Simulation summary

[r2SCAN+rVV10] trigonal Tl6Se2S(01-12) surface (space group P-3): surface energy γ = 0.34 J/m^2
[HSE06] hexagonal FrAcPo2 (space group P63/mmc): calculated smallest direct gap = 2.37 eV, calculated E_g^SOC = 1.49 eV
[HSE06] tetragonal strontium fluoride (SrF2) (space group P4/nmm): calculated band gap = 8.73 eV
[HSE06] tetragonal NaAgSe (space group P4/nmm): calculated band gap = 0.94 eV
[r²SCAN] orthorhombic Sr18Ni6O29 (space group Pmmm): calculated density = 5.36 g/cm3, formation energy with respect to competing phases = 31 meV atom⁻¹, cohesive energy = 5.09 eV per atom, electronic density of states at the Fermi level N(E_F) = 0.14 per eV per atom
[r2SCAN+rVV10] hexagonal Ag2MnSe3S (space group P63/mmc): V/N = 21.6 A^3/atom
[HSE06] rhombohedral Fe2GaVO6 (space group R3): calculated band gap = 1.95 eV
[r²SCAN] orthorhombic MnGa(111) surface (space group Pmma): work function φ = 4.40 eV
[r2SCAN+U] tetragonal Ba3V2O7 (space group I4/mmm): bulk modulus B = 116 GPa
[HSE06] rhombohedral BaSrVWO6 (space group R-3m): maximum atomic magnetic moment μ_max = 2.01 μB, magnetization = 0.00 T, lowest energy among non-FM spin configurations, referenced to FM = -87 meV per magnetic atom
[HSE06] orthorhombic La3BiO6 (space group Cmc21): calculated band gap = 3.09 eV
[r²SCAN] CaCr2Bi2 (space group Pmma): maximum atomic magnetic moment μ_max = 3.25 μB, magnetization = 0.00 T, unsigned degree of spin polarisation at E_F = 0.00 %
[r2SCAN+rVV10] tetragonal KMnSb (space group P4/nmm): bulk modulus B = 28 GPa
[r²SCAN] tetragonal CuNbPtS4(101) surface (space group I-4) (remark: may be polar): surface energy γ = 0.54 J/m^2
[r²SCAN] orthorhombic Y2Si3 (space group Pnma): V/N = 21.3 A^3/atom
[r2SCAN+U] FeAlO3 (space group Pna21): calculated density = 4.39 g/cm3, formation energy with respect to competing phases = 21 meV atom⁻¹
[r²SCAN] tetragonal In2AlN2 (space group P42/mmc): V/N = 18.2 A^3/atom
[r²SCAN] tetragonal Ag2Cu2FeGa3Se8 (space group P-4m2): bulk modulus B = 63 GPa
[r²SCAN] cubic dititanium carbide: formation enthalpy = -0.75 eV per atom
[r²SCAN] Y2MgPdO5 (space group Pc): calculated smallest direct gap = 2.12 eV
[r²SCAN] hexagonal NaBe2Ni7ScAl12O36 (space group P-6) (remark: the magnetic order is undecided): magnetization M = 0.07 μB per atom
[r2SCAN+rVV10] Y2Mn2Te5 (space group Cm): formation enthalpy = -1.16 eV per atom
[r²SCAN] Zr2AuIn2 (space group I41/amd): calculated density = 8.90 g/cm3, formation energy with respect to competing phases = 183 meV atom⁻¹, cohesive energy = 4.28 eV per atom, electronic density of states at the Fermi level N(E_F) = 0.65 per eV per atom
[r²SCAN] monoclinic NaTiSi2O6 (space group C2/c) (remark: the magnetic order is undecided): magnetization M = 0.10 μB per atom